{"formula": "BaMg2P2 (barium magnesium phosphide)", "sg": "Fddd", "xc": "HSE06", "theoretical direct band gap [eV]": 1.63, "theoretical electronic band gap Eg with SOC included [eV]": 1.58}